Calculated properties

formula  system  functional  remark  stable charge with the Fermi level at the VBM of 4H-SiC [e]  stable charge with the Fermi level at the CBM of 4H-SiC [e]
a C vacancy near the interface of nitrided SiO2 on the polar faces of 4H-SiC  1.3 Å into the 4H-SiC from interface 1, the Si face, (0001), of 4H-SiC against nitrided SiO2, at a site bonded to 4 Si  HISS  one site in one model; shallow levels aren't counted; the defect moves or rebonds away from this site  2  -2